[rev-vdW-DF2//r2SCAN+rVV10] a-SiO₂ with free OH groups (restructured, HF uptake of 5.5 molecules nm⁻²), 1.45 nm² cell (remark: a rebuilt layer, which a real surface needn't reach; one patch of a glass that a learned potential made): E_vac(modified) − E_vac(unmodified), each relative to the potential deep in the slab = 0.17 eV
[r2SCAN+rVV10] amorphous SiC:H dielectric whose H atomic fraction is 42% (represented by Si₄₀C₄₄H₆₀), one CO2 molecule, at one cell's lowest site, centred 2.25 Å from the nearest atom of the undisturbed glass, closest contact O to H 2.35 Å, at rest (remark: the glass is a bond-switching model; for the intact gas, which may also react with the glass): 7th highest harmonic frequency from the guest-only partial Hessian = 100 cm-1, 8th highest harmonic frequency from the guest-only partial Hessian = 90 cm-1, 9th highest harmonic frequency from the guest-only partial Hessian = 30 cm-1
[r2SCAN + spin-orbit coupling] C49 HfSi₂ [Cmcm], r2SCAN structure, axes c < a < b: vF (Fermi-surface average) = 6.90 ×10⁵ m/s
[r2SCAN+rVV10] hexafluoroacetylacetone (enol) adsorbed on a free sheet of graphene, coverage 0.77 per nm², intact: deformation energy of the substrate = 0.00 eV, E_def(adsorbate) = 0.03 eV, ΔE_int of the deformed adsorbate and slab = -0.66 eV, Ec^nl contribution to E_ads = -0.43 eV
[LAK on r2SCAN geometries] Ga-Zn-O in the amorphous phase (Ga:Zn at. ratio 1:2), O atom (bonded to 1 Ga and 2 Zn; 1.58 Å from the defect) at interstitial H (charge -1; as a hydroxyl; nearest metals Zn at 2.4 Å, Ga at 2.4 Å, Zn at 2.4 Å, Zn at 2.7 Å and Zn at 2.7 Å) (remark: such values missed their lab check; a learned potential made the glass; metals trap two of the electrons, and in HSE06 such forms are almost never as stable as charge +1): C_Q (e²qQ/h) of ¹⁷O = 3.31 MHz
[ωB97M-V//ωB97X-D3(BJ)] anion dissociation (TeF₂⁻ → TeF⁻ + F, gas phase) (remark: not checked against measurements): ΔE_diss(0 K) = 3.77 eV
[HSE06 on r2SCAN geometries] a-InGaZnO₄ (cooling rate 270 K/ps), In atom (bonded to 6 O at 2.07 to 2.62 Å), defect-free, quenched sample 4 (remark: such values missed their lab check, which had only other elements; a learned potential made the glass): quadrupole coupling constant C_Q of ¹¹⁵In = 304 MHz
[ωB97X-D3(BJ)] gaseous Rh(SiH3)(chd), chd: 1,3-cyclohexadiene: μ_tot = 4.32 D
[RPBE//r2SCAN+rVV10] clean ruthenium (0001) surface, reaction HfCp2Me2 → Hf(C5H5)Me2* + C5H5* (HfCp2Me2 = bis(cyclopentadienyl)dimethylhafnium), 1.01 nm² cell (remark: r2SCAN+rVV10 missed its lab check on barriers; a higher saddle may lie on the way): ETS relative to the separated reactants = 1.24 eV
[r2SCAN meta-GGA] beta-Ga₂O₃, Vac_O defect, on the O site with 3 Ga neighbours at a mean 1.87 Å, net spin 1 μB at charge +1 and 0 μB at charge 0, in a metastable form at charge +1 (remark: one charge is never the lowest (negative U); this method missed its lab check): (0/+1) CTL above the VBM = 1.15 eV, (0/+1) CTL below the CBM = 1.87 eV
[PBEsol + a Boltzmann size-effect model] LiNi₂Si [Fm3̄m], averaged over orientations, single crystal with fully diffuse surfaces (remark: not checked against measurements; its bulk resistivity comes from a calculation that missed its lab check): thin-film resistivity at 295 K and 5 nm thickness = 12.5 uOhm cm, thin-film resistivity at 295 K and 10 nm thickness = 9.42 uOhm cm, thin-film resistivity at 295 K and 20 nm thickness = 7.71 uOhm cm, thin-film resistivity at 295 K and 50 nm thickness = 6.61 uOhm cm
[rev-vdW-DF2//r2SCAN+rVV10] clean (100)-oriented TiN surface, full inhibitor layer of butanoic acid (bound by nPrCOOH → C4H7O2* + ½ H2), 1.78 nm² cell, 5.6 molecules per nm² (remark: r2SCAN+rVV10 missed its lab check on layers' densities and losses; its electronic state is in doubt): average reaction energy per molecule = -2.31 eV, ΔE_rxn for re-adsorbing the most weakly bound molecule = -1.82 eV